DFT results

## Sr-Zn-In compound Sr$_3$ZnIn$_2$ (space group P4/mmm), lattice parameters set to Sr$_3$MgIn$_2$ values
SG4 results
DOS within ~0.2 eV of E$_F$: 0.656 states/eV per atom

## Hg$_3$CdTeSe$_3$ (space group Cm)
HSE06 results
calculated E$_g$: 0.21 eV

## BaSr2Pb3Se4S2 (space group C2)
HSE06 results
calculated E$_g$: 2.22 eV

## BaAlGaTe$_4$ (barium aluminum gallium telluride) (space group P$\bar{4}$2m)
HISS results
calculated E$_g$: 2.02 eV

## ordered Cs$_{0.5}$K$_{0.5}$Br (space group R$\bar{3}$m)
BLYP+D3 results
bulk modulus B: 14 GPa

## Hg$_2$Cd$_5$S$_6$Se (space group Imm2)
PBEsol results
cell volume per atom: 25.4 A^3/atom

## BeSe (beryllium selenide) (space group P4$_2$/mnm)
r2SCAN results
cell volume per atom: 18.1 A^3/atom

## HfSn2S3Se3 (space group P3m1)
HSE06+D3(BJ) results
remark: doubtful: it includes the strain energy of another functional's geometry
formation energy: -0.91 eV per atom